- bimolecular gas-phase insertion step SiH2 + Si(CH3)4 → CH3SiH2Si(CH3)2CH3: transition-state theory with Eckart tunneling on ωB97M-V//ωB97X-D3(BJ) (remark: this method missed its lab check on rates; may be far slower at low pressure) log10(k_∞/k_coll) at 100 °C -11.2, log10(k_∞/k_coll) at 200 °C -9.8, log10(k_∞/k_coll) at 300 °C -8.9, log10(k_∞/k_coll) at 400 °C -8.2
- SiH2I2 adsorbed on Si-terminated PtSi(011) (axes b < a < c) precovered with 3.8 CH2CHCH2 per nm², lateral cell area: 1.58 nm²: rev-vdW-DF2 intra-adsorbate I–Si bond length 2.46 Å, intra-adsorbate Si–H bond length 1.49 Å
- a-InGaZnO4 (low density, 5.53 g/cc), O atom (bonded to 1 In, 1 Ga and 2 Zn at 1.86 to 2.29 Å), sample 5, generated by quenching, no defect introduced: r²SCAN with semicore states (remark: such values missed their lab check; a learned potential made the glass) ¹⁷O quadrupole coupling constant (C_Q) -3.15 MHz
- product-side complex on the gas-phase abstraction pathway from MoBr4 + H to MoBr3 + HBr, spin quartet: ωB97X-D3(BJ) d(Mo–Br) for the bond broken by the reaction 2.74 Å, bond order (Mayer) of the Mo–Br bond broken on going from reactants to products 0.39, hydrogen–bromine distance for the bond that the reaction forms 1.43 Å, Mayer bond order of the H–Br bond formed in the reaction 0.94
- dissociation of adsorbed MoOI into adsorbed MoO and I on Mo(110): RPBE//rev-vdW-DF2 (remark: this method puts whole depositions too far uphill) energy of reaction with all species adsorbed separately 0.22 eV
- La-doped wurtzite ZnO with La on 4.17% of cation sites and charge-compensating vacancies on 2.08% of cation sites, zero stress, single Zn45La2O48 SQS, monodomain state: HSE06 (remark: not checked against measurements) elastic constant C11 189 GPa, elastic constant C12 106 GPa, elastic constant C13 93 GPa, elastic constant C33 200 GPa, elastic constant C44 40 GPa
- layered hexagonal phase of GaN with an indium cation fraction of 25%, constrained to stay flat, fully relaxed Ga36In12N48 supercell, one special quasi-random structure: PBEsol (remark: not checked against measurements) energy above the wurtzite phase 422.9 meV per formula unit
- aqueous reaction of HF with B(OH)F-OSi(OH)3 (a model cluster for borosilicate glass) that breaks the B–O bond, 3 additional explicit water molecules, 1 M etchant, associative mechanism: ωB97M-V/C-PCM//B3LYP-D4 (remark: this method missed its lab check) activation free energy at 25 °C (largest rise from the reactants or any earlier minimum, on or off the pathway) 47.5 kJ/mol, log10 of the Eyring rate constant per bond (s⁻¹) at 25 °C and 1 M etchant 4.5
- surface reaction AlH(CH3)2Cl_ads → AlH(CH3)Cl_ads + CH3_ads on Al3Ta(110), Al termination: RPBE//rev-vdW-DF2 (remark: this method puts whole depositions too far uphill) energy of reaction with all species adsorbed separately -0.21 eV
- cation–anion codoped Pca2₁ Hf0.5Zr0.5O2 (Ga on 6.25% of cation sites, F on 3.12% of anion sites), zero stress, single Hf15Zr15Ga2O62F2 SQS, single domain, axis 1 ∥ long axis, axis 3 ∥ P (fluorite reference): r2SCAN (remark: not checked against measurements) elastic constant C11 312 GPa, elastic constant C22 381 GPa, elastic constant C33 391 GPa, elastic constant C23 128 GPa, elastic constant C13 91 GPa, elastic constant C12 114 GPa
- zincblende Si0.5Ge0.5, v_{Si}-B_{Si} complex, an ordered alloy, charge 0, spin 1/2, about Cs symmetry, nucleus: Ge with 3 Si at 2.40 to 2.41 Å, with the most spin: r²SCAN on HSE06 geometries Voronoi spin population of the atom 0.384 electrons
- a-SiOₓ with x = 1.75 and one extra Al atom, charge q = 0, average of all cells: r²SCAN+rVV10 on r²SCAN geometries (remark: not checked against measurements; the glass is a bond-switching model) barrier for 10 Å migration out of its deepest site 2.26 eV
- α-cristobalite SiO2(101) surface with 4.9 single silanol groups per nm², band of the rock of CH3 bonded to O (2 modes per cell) at the reacting site after the step O-H* + Hf(MeCp)2Me(OMe) → O-Hf(MeCp)2(OMe)* + CH4, A_cell = 1.6 nm²: PBEsol (remark: not checked against measurements; the product may have lower forms) surface-normal component of the infrared intensity per cell 0.5 km/mol
- Cu monovacancy on the mixed Al–Cu termination of C2/m CuAl(20-1), lowest-energy p(1×1) displacement pattern found for the top atoms, Miller indices for β = 125°: RPBE + transition-state theory with r²SCAN vibrations (remark: the same calculation in r2SCAN missed its lab check on pure metals' adatoms; a lower path may exist; this form of the face wouldn't be stable in equilibrium) log10 of the defect diffusion coefficient in cm²/s at 300 °C perpendicular to [0-10] -11.5
- (2×2)-O/Ru(0001) (0.25 ML, hcp hollow), surface Ru atom (bonded to 2 H, O and 9 Ru; 1.1 Å below the adsorbate-free surface's top heavy atom) beside reacted SiH3(NMe2) (split into C2H7NSi (on Ru) and 2 × H (on Ru)), coverage 0.99 × 10¹⁴ cm⁻²: r²SCAN on r²SCAN+rVV10 geometries (remark: other products may be lower) atoms-in-molecules (AIM) charge on Ru in the ground state 0.33 e, Bader charge of Ru with the core hole (hole charge included) 0.00 e
- free-standing Hf0.5Zr0.5O2 slab (parent phase: polar orthorhombic Pca21, orientation: (111), cation layers: 8), polarization along the c axis, alternating Hf/Zr layers, coverage of 4 H2O per 45 Å² on each surface: one-shot HSE06 on r²SCAN+rVV10 orbitals and geometries (remark: not checked against measurements; some molecules are loosely bound and turn easily; sensitive to the arrangement of H; the k-mesh can miss a band edge) electron affinity χ of the positively poled surface, referenced to the bulk conduction band minimum -0.48 eV, E_vac − E_CBM(bulk) at the negative polar face 3.85 eV
- the gas-phase reaction CuCp(C2Me2) → CuCp + butyne, C2Me2: 2-butyne, butyne: 2-butyne: ωB97M-V//PBE0-D3(BJ) (remark: this method missed its lab check; unsure, as CCSD(T) disagrees) ΔH_diss(298 K) of the bond 152.1 kJ/mol, free energy change ΔG for the reaction at 298 K, 1 bar 113 kJ/mol, free energy change ΔG for the reaction at 500 K, 1 bar 84 kJ/mol, free energy change ΔG for the reaction at 700 K, 1 bar 56 kJ/mol
- GaAs, point defect Ga_{As}, charge -1, spin 1/2, about C3v symmetry, nucleus: Ga with 1 Ga at 2.39 Å and 3 As at 2.46 to 2.50 Å, 2.39 Å from the atom with the most spin, mean of 3 alike: HSE06 Voronoi spin population of the atom 0.022 electrons, s contribution to the site's PAW-sphere spin magnetisation 0.002 electrons, p-orbital spin population in the atom's PAW sphere 0.011 electrons, atomic d spin population ρ_d (PAW sphere) 0.006 electrons
- rearranged bare monoclinic HfO2(001) after adsorption of 5.7 HCl/nm², A = 1.05 nm² per surface cell: rev-vdW-DF2//r²SCAN+rVV10 (remark: a rebuilt layer, which a real surface needn't reach) shift of the vacuum level from the unmodified surface, relative to the potential deep in the slab 0.02 eV
- TaN (P-6m2, #187), aluminum diffusion via vacancies, on the N sublattice, in a pair with one N vacancy: optB86b-vdW on r²SCAN geometries (remark: not checked against measurements; may not be converged with the cell's size) solute–vacancy binding enthalpy at 0 K (positive when the pair is bound) 0.76 eV
- one Bi atom on free-standing graphene with a single C vacancy: HSE06+rVV10 on r²SCAN+rVV10 geometries (remark: the same calculation in r2SCAN+rVV10 missed its lab check) adsorption energy at the most stable site, relative to the isolated atom (positive = bound) 4.37 eV, saddle-point energy for passing through, measured from the free-atom limit 2.79 eV, energy at the most stable site relative to an adatom on the pristine sheet -4.17 eV, ΔE_TS for passing through the sheet (ref. adatom on pristine sheet) 2.99 eV
- Si (Fd-3m), Ge on Si's site at the Lomer edge dislocation, Burgers vector 1/2⟨110⟩, line along ⟨110⟩, glide plane (001), core structure: 5/7 ring, one defect per 15.4 Å of line: HSE06 on r²SCAN geometries (remark: not checked against measurements; the crystal between the cell's cores is strongly sheared) thermodynamically stable defect charge state at the core, midgap Fermi level 0.00 e, thermodynamically stable defect charge state in bulk, midgap Fermi level 0.00 e
- cubic Y2O3, point defect N_{O}, charge +3, spin 1, about C1 symmetry, nucleus: Y with 6 O at 2.13 to 2.63 Å, 3.39 Å from the atom with the most spin: r²SCAN on HSE06 geometries (remark: this charge is never the stable one) Voronoi spin population of the atom 0.005 electrons
- Si3N4 glass, one He atom, energetically preferred site in one glass model, centered 2.7 Å from the nearest atom of the unperturbed network, closest approach He–N at 2.71 Å: r²SCAN+rVV10 (remark: not checked against measurements; a learned potential made the glass) E_sol (vs. free gas, < 0 if bound) 0.06 eV, solution-energy zero-point correction ΔE_ZPE 0.04 eV